Computed values

Calculations on intermetallic NbTa2Fe3 (P4/mmm, #123) with HSE yield a D(E) averaged from about 0.2 eV below to about 0.2 eV above E_F of 0.525 states/eV per atom, a spin polarisation in the vicinity of the Fermi level of 34.53 % and a largest single-site spin moment (m_max) of 2.169 μB.
Calculations on intermetallic Nb3Ru4Ni (I4/mmm, #139) with GGA-PBEsol yield a D(E) averaged from about 0.2 eV below to about 0.2 eV above E_F of 0.936 states/eV per atom, a spin polarisation in the vicinity of the Fermi level of -28.09 %, a G_VRH of 88.37 GPa, a Hill Young's modulus E_H of 237.6 GPa, an elastic constant C11 of 413.4 GPa and an elastic constant C12 of 158.0 GPa.
With HSE, we obtain for intermetallic Y3PdIn5 (P-62m, #189) (uniaxial strain ε = +1.5% along [1-100]) a D(E) averaged from about 0.2 eV below to about 0.2 eV above E_F of 0.250 states/eV per atom, a strain energy per atom of 1.714 meV atom⁻¹ and a tension-positive uniaxial stress of 1.528 GPa.
Calculations on Pb2TeSe (P4/mmm) (on the lattice of Ba2TeSe) with GGA-PBEsol yield a D(E) averaged from about 0.2 eV below to about 0.2 eV above E_F of 0.607 states/eV per atom and an average band velocity magnitude at E_F of 3.524 10⁵ m/s.
Calculations on intermetallic InBi2 (P6/mmm, #191) (uniaxial strain ε = +1.6% along [1-100]) with rev-vdW-DF2 yield a D(E) averaged from about 0.2 eV below to about 0.2 eV above E_F of 0.509 states/eV per atom and an average band velocity magnitude at E_F of 10.11 10⁵ m/s.
With sX-LDA, we obtain for body-centered cubic Nb a D(E) averaged from about 0.2 eV below to about 0.2 eV above E_F of 1.431 states/eV per atom and an average band velocity magnitude at E_F of 6.174 10⁵ m/s.
With r²SCAN+rVV10, we obtain for TiSn2S3Te3 (P3m1, #156) (remark: doubtful) a D(E) averaged from about 0.2 eV below to about 0.2 eV above E_F of 0.307 states/eV per atom.
With PBEsol+SOC, we obtain for rambergite (MnS) (P = 1.5 GPa) (remark: not the ground state) a D(E) averaged from about 0.2 eV below to about 0.2 eV above E_F of 0.577 states/eV per atom, a largest single-site spin moment (m_max) of 4.210 μB and a magnitude of the largest atomic orbital magnetic moment of 0.006 μB. Experiment gives MnS (wurtzite, P63mc) at ambient pressure an ordered moment of 5 μB (for Mn).
Calculations on intermetallic ScRh4Al3 (Pmmm, #47) with LDA (VWN) yield a D(E) averaged from about 0.2 eV below to about 0.2 eV above E_F of 0.286 states/eV per atom.
With r²SCAN+SOC, we obtain for the hafnium zirconium molybdenum silicide HfZr3Mo2Si4 (Amm2, #38) ((001)-plane biaxial strain: +2%) a D(E) averaged from about 0.2 eV below to about 0.2 eV above E_F of 0.345 states/eV per atom.
With r²SCAN, we obtain for intermetallic Rh5Pt3 (I-4m2, #119) a D(E) averaged from about 0.2 eV below to about 0.2 eV above E_F of 1.577 states/eV per atom.
With WC, we obtain for the zirconium niobium tungsten nitride ZrNb3WN5 (Imm2, #44) a D(E) averaged from about 0.2 eV below to about 0.2 eV above E_F of 0.320 states/eV per atom.